DFT results

| Formula | Case | Functional | Remark | Initial-state Ga 1s binding-energy shift (relative to its element's mean in the defect-free film) [eV] | Initial-state Ga 1s binding-energy shift (relative to the same atom without the defect) [eV] |
|---|---|---|---|---|---|
| amorphous InGaZnO4 of low density (4.75 g/cm³) | Ga atom (neighbours O at 1.84, 1.84 and 1.87 Å; H at 1.56 Å; nearest metal In at 2.99 Å; 1.56 Å from the defect) at interstitial H (charge -1; as H on metal; nearest metals Ga at 1.6 Å, Ga at 2.0 Å, Ga at 2.8 Å, Zn at 3.3 Å and In at 3.4 Å) | DFT (r2SCAN) | not checked against measurements; a learned potential made the glass; usually not the lowest form at this charge; without the cell's charged background, about 0.2 eV higher per unit of positive charge; with the core hole its sign may differ | -0.16 | -0.35 |